Calculated properties

crystal & space group & case & functional & ionization energy [eV] \\
\hline
ordered Ga$_{0.5}$Al$_{0.5}$N (11-20) & #156 & 4.8 Å film & DFT-PBE & 5.44 \\
BaSrCuO2Br & R3m & (11-20) surface, 6.1 Å film & DFT-HSE06 & 4.04 \\